Computed values

At the PBEsol level, Ba2LuFeO6 (Fm-3m, no. 225) (remark: not the ground state) shows an E_form of -2.58 eV/atom.
At the HSE06 level, Ni2AgGa (I4/mmm) shows an E_form of -0.08 eV/atom.
At the PBEsol level, AgSn2 (P63/mmc) shows an E_form of 0.04 eV/atom.
At the r²SCAN level, TaCoCuAl (F-43m, no. 216) shows an E_form of -0.26 eV/atom.
According to BEEF-vdW, NiSc (Cmcm) has an E_form of -0.50 eV/atom. Experiment gives NiSc (phase not stated) a formation enthalpy of -89.3 kJ/mol (298 K, high temperature calorimetry).
At the r²SCAN level, HfZr3CN3 (P3m1, no. 156) shows an E_form of -1.64 eV/atom.
According to r²SCAN, Ag3In2Ge (P6/mmm, no. 191) has an E_form of 0.17 eV/atom.
According to r²SCAN, CoAl2 (I4/mmm) has an E_form of -0.39 eV/atom.
At the PBEsol level, Cs2Au2ZrS3Se (P1) shows an E_form of -1.00 eV/atom.
According to PBEsol, RbCuS (P63/mmc) has an E_form of -0.69 eV/atom.
According to r²SCAN, LaGeS (P4/nmm, no. 129) has an E_form of -1.56 eV/atom.
According to PBEsol, PbGe3Te8 (P422, no. 89) has an E_form of 0.01 eV/atom.
According to SevenNet-0 (machine-learned potential), Ba2Bi2O2Te2S (C2/m, no. 12) has an E_form of -1.45 eV/atom.
According to PBEsol, CoPdNi4 (Cmmm, no. 65) has an E_form of 0.04 eV/atom.
At the HSE06 level, Pt4AlGe3 (Pm, no. 6) shows an E_form of -0.76 eV/atom.
At the r²SCAN+D3(BJ) level, Y2B2O4SeS (Cm, no. 8) (remark: doubtful: it includes the strain energy of another functional's geometry) shows an E_form of -2.76 eV/atom.